TASK predicts that LiScAuAl in F-43m has a mh* (harmonic average over directions) of 0.395 m₀.

DFT (r2SCAN) predicts that Au2KRbSeS in Amm2 (ε_biax = +1% in the (001) plane) has a largest S–ligand distance in the first coordination shell of 2.318 Å and an ε⊥ (normal to the (001) plane) of -0.681 %.

PET-MAD-S 1.6+D3(BJ) (machine-learned potential) gives Zn3Hg2Cd3S8 in P3m1 a volume per atom of 22.9 Å3/atom.

r2SCAN+SOC predicts that GaZnY2 in Amm2 has a volume per atom of 23.6 Å3/atom.

DFT (PBEsol) gives AlGa3As2Sb2 in Pmm2 (at the lattice parameters of Ga3AlP2Sb2) a wavenumber of the lowest-lying optical phonon at the Brillouin zone centre (negative if imaginary) of 46.38 cm⁻¹.

DFT (PBEsol) gives In2Au2MgSr in P-3m1 (remark: without LO-TO splitting) a highest phonon wavenumber at q = 0 (without LO–TO splitting) of 190 cm⁻¹.

HSE12s predicts that SnCdCu2Se2Te2 in Fmm2 (remark: doubtful) has a calculated VBM–CBM gap of 0.69 eV.

PBEsol on HSE06 bands + SOC predicts that Al2GaInN4 in I-42m (ε_biax = -2.4% in the (001) plane) has a one-third of the trace of the electron mobility tensor at room temperature of 815.2 cm² V⁻¹ s⁻¹, a directionally averaged electron mobility in the plane of the applied strain at room temperature of 831.9 cm² V⁻¹ s⁻¹, a μe,⊥(300 K) along the strain-plane normal of 781.8 cm² V⁻¹ s⁻¹, an orientation-averaged mobility of holes at room temperature of 51.17 cm² V⁻¹ s⁻¹, an average hole drift mobility in the plane of strain at room temperature of 53.83 cm² V⁻¹ s⁻¹ and a hole mobility μh normal to the plane of strain at room temperature of 45.84 cm² V⁻¹ s⁻¹.

DFT (r2SCAN) gives HfNbV4 in F-43m a lattice parameter a of 7.201 Å, a density ρ of 8.452 g cm⁻³ and a mean distance to the closest neighbouring atom of 2.688 Å.

rVV10 gives Pt2SnHfSe8 in P2/m (under uniaxial strain of +1.2% in the [100] direction) a volume per atom of 24.4 Å3/atom.

DFT (r2SCAN) predicts that In3GaAs4 in P2/m has a density ρ of 6.652 g cm⁻³, a mean distance to the closest neighbouring atom of 2.759 Å, a lattice parameter a of 6.700 Å, a cell length b of 3.905 Å, a c-axis lattice parameter of 6.811 Å and a conventional unit-cell parameter β of 90.25 degrees.

r2SCAN+D3(BJ)-ATM gives Ba4N2HBr in R-3m a formation energy per atom of -1.13 eV atom⁻¹.

PBEsol+SOC predicts that Pb2Si3C4Ge in I-4m2 (remark: doubtful: it includes the strain energy of another functional's geometry) has a formation energy per atom of 0.75 eV atom⁻¹.

MACE-MPA-0 (machine-learned potential) predicts that Al3NiIr2Ti3 in P-62m (remark: without LO-TO splitting) has a highest phonon wavenumber at q = 0 (without LO–TO splitting) of 295 cm⁻¹.

DFT (r2SCAN) gives MoNbTa in Imma a formation energy per atom of 0.02 eV atom⁻¹.

EV93 gives Ge4SSeTe2 in R3m (-0.5% biaxial strain in the (0001) plane) a calculated VBM–CBM gap of 0.38 eV.